| formula | system | method | remark | result |
|---|---|---|---|---|
| cubic InP (110)/cubic ZnSe (110) interface | - | r2SCAN+rVV10 | - | hole barrier from InP into ZnSe 0.49 eV |
| Pt2Si on CdTe(110) | - | r2SCAN with HSE06 band edges | this method failed a lab check: a barrier's change between two contacts on one III–V crystal; this method failed a lab check: a barrier's change between two nitrides or other such compounds on Si or Ge | E$_c$ − E$_F$ at the interface 0.08 eV; E$_F$ − E$_v$ at the interface 1.17 eV |
| hexagonal HfB$_2$ (11$\bar{2}$0) on top of scheelite-type CaZnF$_4$ (001) | - | r2SCAN+rVV10 | this method failed a lab check: work of separation | work of separation 1.35 J/m² |
| Hf2Si on Si(001), with segregated Au | - | r2SCAN with HSE06 band edges | this method failed its lab check | E$_c$ − E$_F$ at the interface 0.41 eV; E$_F$ − E$_v$ at the interface 0.71 eV |
| trigonal SnS$_2$ (0001)/orthorhombic BaGeO$_3$ (001) interface | - | r2SCAN+rVV10 with HSE06 band edges | - | hole barrier from SnS$_2$ into BaGeO$_3$ -0.36 eV; electron barrier from BaGeO$_3$ into SnS$_2$ -3.58 eV |
| crystalline Ta$_3$Mo/HfO$_2$, interfacial oxygen 4.5 nm⁻² | - | r2SCAN | a learned potential made the glass | Φ$_m$ of the separated electrode 5.102 eV; unrelaxed W$_{sep}$ 3.404 J/m² |
| Ti2AlN on Si(110) | - | r2SCAN | - | interface energy per unit area -0.55 J/m² |
| TaN (10$\bar{1}$0) (P$\bar{6}$m2) on top of tetragonal AgYTe$_2$ (001) | - | r2SCAN+rVV10 | this method failed a lab check: work of separation | work of separation 0.34 J/m² |
| tetragonal MgF$_2$ (100)/cubic La$_2$Hf$_2$O$_7$ (110) interface | - | r2SCAN+rVV10 with HSE06 band edges | - | hole barrier from MgF$_2$ into La$_2$Hf$_2$O$_7$ -3.80 eV; electron barrier from La$_2$Hf$_2$O$_7$ into MgF$_2$ -0.07 eV |
| rhombohedral AlF$_3$ (10$\bar{1}$4)/cubic Si (110) interface | - | r2SCAN+rVV10 with HSE06 band edges | - | hole barrier from AlF$_3$ into Si -7.09 eV; electron barrier from Si into AlF$_3$ 2.54 eV |
| InAlP$_2$ (110)–ZrIr$_3$ interface | - | r2SCAN with HSE06 band edges | this method failed its lab check | E$_c$ − E$_F$ at the interface 0.88 eV; E$_F$ − E$_v$ at the interface 1.35 eV |
| TiB2 on CdZnTe2(001) | - | r2SCAN | - | interface energy per unit area 2.19 J/m² |
| GaN (0001)–Hf$_2$Cu interface | - | r2SCAN | - | interface energy per unit area -1.25 J/m² |
| β-Al$_{0.5}$In$_{0.25}$Ga$_{1.25}$O$_3$/β-AlGa$_{0.75}$In$_{0.25}$O$_3$ on β-Al$_{0.5}$In$_{0.25}$Ga$_{1.25}$O$_3$(001) | - | a dielectric-dependent hybrid with spin–orbit coupling | - | electron barrier from β-Al0.5In0.25Ga1.25O3 into β-AlGa0.75In0.25O3 0.336 eV; calculated band gap of β-Al$_{0.5}$In$_{0.25}$Ga$_{1.25}$O$_3$ 5.105 eV; calculated band gap of β-AlGa0.75In0.25O3 5.646 eV |
| tetragonal NbPd$_3$ (001) on top of tetragonal Cu$_2$ZnGeSe$_4$ (001) | - | r2SCAN+rVV10 | this method failed a lab check: work of separation | work of separation 2.37 J/m² |
| trigonal La$_2$O$_3$ (0001)/trigonal CaSb$_2$O$_6$ (11$\bar{2}$0) interface | - | r2SCAN+rVV10 with HSE06 band edges | - | hole barrier from La$_2$O$_3$ into CaSb$_2$O$_6$ 0.95 eV; electron barrier from CaSb$_2$O$_6$ into La$_2$O$_3$ 1.42 eV |
| GaP (110)–Pt$_2$Si interface | - | r2SCAN | - | interface energy per unit area 0.82 J/m² |
| platinum substitution for tungsten at the WSi$_2$(110)/Si(111) interface | areal density 1.95 × 10¹⁴ cm⁻² | HSE06 | another sort of site lies lower; a lone dopant may differ; an idealized interface; the same calculation in r2SCAN failed its lab check | Schottky barrier height change for electrons relative to the clean interface -0.01 eV |
| Fm-3m Ag(110) on I4122 CdAs2(110) | - | r2SCAN+rVV10 | this method failed a lab check: work of separation | work of separation 1.39 J/m² |
| C_Si substitutional impurity at the ScSi(010)∥Si(001) interface | areal density 1.69 × 10¹⁴ cm⁻² | HSE06 | another sort of site lies lower; the Fermi level reaches a band edge; a lone dopant may differ; an idealized interface; the same calculation in r2SCAN failed its lab check | Schottky barrier height change for electrons relative to the clean interface 0.32 eV |
| AlN (000$\bar{1}$)–In interface | - | r2SCAN | - | interface energy per unit area 1.66 J/m² |
| orthorhombic NdGaO$_3$ (100)/cubic Xe (110) interface | - | r2SCAN+rVV10 with HSE06 band edges | 4f levels left out | hole barrier from NdGaO$_3$ into Xe 0.86 eV; electron barrier from Xe into NdGaO$_3$ -0.43 eV |
| interface between Fe (110) and Zr-terminated orthorhombic perovskite-type CaZrO$_3$ (010) | - | r2SCAN+rVV10 with HSE06 band edges | - | E$_c$ − E$_F$ at the interface 2.04 eV |
| 4H-SiC (0001)–ZrCo interface | - | r2SCAN with HSE06 band edges | this method failed its lab check | E$_c$ − E$_F$ at the interface 1.25 eV; E$_F$ − E$_v$ at the interface 1.88 eV |